{"formula": "Ni3Fe", "sg": "Pmmn", "case": "(100) surface, 4.1 Å film", "xc": "DFT (PBE)", "surface energy [J/m²]": 1.96}
{"formula": "Ru3NiPt2Al6(010)", "sg": "Cmmm", "case": "12.8 Å thin film", "xc": "DFT (r2SCAN)", "surface energy [J/m²]": 1.88}
{"formula": "Al3PAs2(11-20)", "sg": "P3m1", "case": "10.0 Å thin film", "xc": "DFT (PBE)", "surface energy [J/m²]": 0.75}
{"formula": "CoNiB(110)", "sg": "Fmmm", "case": "5.3 Å thin film", "xc": "SevenNet-l3i5 (machine-learned potential)", "surface energy [J/m²]": 2.55}
{"formula": "thenardite (Na2SO4)", "case": "(001) face, 12.3 Å thin film", "xc": "PET-OMat-S (machine-learned potential)", "surface energy [J/m²]": 0.31}
{"formula": "LiGaSe2", "sg": "R3m", "case": "(11-20) surface, 6.1 Å film", "xc": "DFT (LDA)", "remark": "doubtful: it includes the strain energy of another functional's geometry", "surface energy [J/m²]": 0.40}
{"formula": "KNaTe(001)", "sg": "Pnma", "case": "18.7 Å thin film", "xc": "PBEsol+D3(BJ)", "remark": "doubtful: it includes the strain energy of another functional's geometry", "surface energy [J/m²]": 0.46}
{"formula": "AgCu2Sn(100)", "sg": "Ama2", "case": "8.9 Å thin film", "xc": "PBEsol+D3(BJ)", "remark": "doubtful: it includes the strain energy of another functional's geometry", "surface energy [J/m²]": 1.72}